At the HSE06 hybrid DFT level, FeInCaF₆ [P3m1] shows a formation energy of -2.78 eV per atom. At the PET-OMat-S (machine-learned potential) level, Cu7Si [Fm-3m] shows a formation energy of -0.04 eV per atom. According to r2SCAN meta-GGA, ZrBi₂CaO₆ [R-3] has a formation energy of -2.37 eV per atom. According to r2SCAN meta-GGA, BaCdBiH [P3m1] has a formation energy of -0.67 eV per atom.